First-principles data

ordered CdS₀.₅Se₀.₅, free-standing 2D crystal by DFT-PBEsol (remark: doubtful) -> ionization energy 4.77 eV
As4S3Te3, sheet, +1.5% biaxial strain in its plane by DFT (LDA) (remark: doubtful) -> ionization energy 5.90 eV
ordered W₀.₇₅Mo₀.₂₅S₁.₇₅Se₀.₂₅, free-standing 2D crystal by hybrid DFT (HSE06) (remark: doubtful) -> ionization energy 5.97 eV
PbI2, sheet, +1% biaxial strain in its plane by DFT (LDA) -> ionization energy 6.44 eV
TiS₂, free-standing 2D crystal, keeping the HfS₂ lattice by DFT-PBEsol -> ionization energy 6.28 eV
Sn2HfS6, sheet by rSCAN -> ionization energy 7.04 eV
GeBiSbTe4, sheet by hybrid DFT (HSE06) (remark: doubtful) -> ionization energy 5.45 eV
ordered PbSe₀.₅Te₀.₅, free-standing 2D crystal, keeping the Sn₂SeTe lattice by sX-LDA (remark: doubtful) -> ionization energy 4.52 eV
AlB₃N₂P₂, free-standing 2D crystal by DFT-PBEsol -> ionization energy 5.32 eV
CdSn₅O₆, free-standing 2D crystal, +1.6% equibiaxial in-plane strain by DFT (LDA) (remark: doubtful) -> ionization energy 5.09 eV
SnInBiTe₄, free-standing 2D crystal, uniaxial strain ε_xx = +3%, x ∥ shortest lattice vector by DFT (LDA) (remark: doubtful) -> ionization energy 5.24 eV
AgF, sheet, -2% biaxial strain in its plane by LAK -> ionization energy 5.18 eV